Simulation summary

CdLiSBr in P3m1 | PBEsol | VRH shear modulus G 11.02 GPa | aggregate Young's modulus Y (VRH) 30.04 GPa | elastic tensor component C<sub>11</sub> 60.90 GPa | elastic tensor component C<sub>12</sub> 35.79 GPa | elastic tensor component C<sub>13</sub> 24.38 GPa
ZnMgTi<sub>2</sub>Lu<sub>4</sub>N<sub>2</sub> in I4/mmm | MACE-MPA-0 (machine-learned potential) | VRH shear modulus G 61.28 GPa | aggregate Young's modulus Y (VRH) 153.2 GPa | elastic tensor component C<sub>11</sub> 165.7 GPa | elastic tensor component C<sub>12</sub> 56.72 GPa | elastic tensor component C<sub>13</sub> 72.08 GPa | elastic tensor component C<sub>33</sub> 192.8 GPa
Ti-Ni-In-Ga compound Ti<sub>3</sub>Ni<sub>3</sub>In<sub>2</sub>Ga in Amm2 | MACE-MPA-0 (machine-learned potential) | VRH shear modulus G 42.33 GPa | aggregate Young's modulus Y (VRH) 114.2 GPa | highest zone-center phonon frequency of the computed cell 252.6 1/cm | energy of mixing ΔE<sub>mix</sub> (reference states: TiNiGa and TiNiIn, both in space group P-62m) -3.996 meV/atom | Poisson's ratio (Voigt–Reuss–Hill average) 0.349 | longitudinal sound speed in the polycrystalline material 4.965 km s⁻¹
Zn<sub>4</sub>SiGeO<sub>8</sub> in F-43m | PET-MAD-S 1.6 (machine-learned potential) | VRH shear modulus G 76.10 GPa | aggregate Young's modulus Y (VRH) 201.8 GPa | elastic tensor component C<sub>11</sub> 271.9 GPa | elastic tensor component C<sub>12</sub> 154.4 GPa | elastic tensor component C<sub>44</sub> 90.47 GPa | Poisson's ratio (Voigt–Reuss–Hill average) 0.326
Hg<sub>2</sub>Cd<sub>2</sub>SeTe<sub>3</sub> in Pmm2 | N12 | VRH shear modulus G 14.40 GPa | aggregate Young's modulus Y (VRH) 38.52 GPa | Poisson's ratio (Voigt–Reuss–Hill average) 0.338 | longitudinal sound speed in the polycrystalline material 2.952 km s⁻¹ | aggregate shear-wave velocity V<sub>S</sub> 1.461 km s⁻¹ | Debye temperature from elastic constants 151.5 K
Hf-Zr-In compound HfZrIn in P4/nmm | MACE-MPA-0 (machine-learned potential) | VRH shear modulus G 27.87 GPa | aggregate Young's modulus Y (VRH) 76.20 GPa | elastic tensor component C<sub>11</sub> 114.7 GPa | elastic tensor component C<sub>12</sub> 100.5 GPa | elastic tensor component C<sub>13</sub> 62.70 GPa | elastic tensor component C<sub>33</sub> 182.6 GPa
ordered Cs<sub>0.25</sub>Rb<sub>0.75</sub>Te in Pm | PET-OMAD-S (machine-learned potential) | VRH shear modulus G 8.80 GPa | aggregate Young's modulus Y (VRH) 21.89 GPa | highest zone-center phonon frequency of the computed cell 159.3 1/cm | energy of mixing ΔE<sub>mix</sub> (reference states: CsTe and RbTe, both in space group Pbam) 4.342 meV/atom | Poisson's ratio (Voigt–Reuss–Hill average) 0.243 | longitudinal sound speed in the polycrystalline material 2.329 km s⁻¹
Sr-Pd-Au compound SrPd<sub>2</sub>Au in R-3m | PET-OMAD-S (machine-learned potential) | VRH shear modulus G 25.67 GPa | aggregate Young's modulus Y (VRH) 67.20 GPa | elastic tensor component C<sub>11</sub> 164.7 GPa | elastic tensor component C<sub>12</sub> 64.24 GPa | elastic tensor component C<sub>13</sub> 11.01 GPa | elastic tensor component C<sub>33</sub> 80.47 GPa
Nb2Ru in P-3m1 | PET-OMAD-S (machine-learned potential) | VRH shear modulus G 76.21 GPa | aggregate Young's modulus Y (VRH) 204.1 GPa | elastic tensor component C<sub>11</sub> 309.6 GPa | elastic tensor component C<sub>12</sub> 160.7 GPa | elastic tensor component C<sub>13</sub> 168.0 GPa | elastic tensor component C<sub>33</sub> 294.3 GPa
RbCdSb in P63/mmc | MACE-MPA-0+D3(BJ) (machine-learned potential) | VRH shear modulus G 14.22 GPa | aggregate Young's modulus Y (VRH) 35.83 GPa | elastic tensor component C<sub>11</sub> 64.43 GPa | elastic tensor component C<sub>12</sub> 30.03 GPa | elastic tensor component C<sub>13</sub> 10.37 GPa | elastic tensor component C<sub>33</sub> 25.89 GPa
VNb3C2P2 in P3m1 | PET-MAD-S 1.6 (machine-learned potential) | VRH shear modulus G 131.0 GPa | aggregate Young's modulus Y (VRH) 326.6 GPa | elastic tensor component C<sub>11</sub> 341.3 GPa | elastic tensor component C<sub>12</sub> 129.5 GPa | elastic tensor component C<sub>13</sub> 150.8 GPa | elastic tensor component C<sub>33</sub> 397.9 GPa
Zr-In-Al compound ZrInAl<sub>2</sub> in P4/mmm | PET-OMAD-S (machine-learned potential) | VRH shear modulus G 41.95 GPa | aggregate Young's modulus Y (VRH) 109.8 GPa | elastic tensor component C<sub>11</sub> 134.1 GPa | elastic tensor component C<sub>12</sub> 100.2 GPa | elastic tensor component C<sub>13</sub> 63.78 GPa | elastic tensor component C<sub>33</sub> 141.8 GPa